r²SCAN predicts that silicon carbide (P6_3mc) (4H polytype, [10-11] uniaxial tension, all other stress components zero) has a shortest interatomic distance d(Si–C) at the highest stress for pairs that were neighbours before straining of 1.86 Å and a maximum Si–C bond length at peak stress (bonds as defined in the unstrained crystal) of 2.23 Å.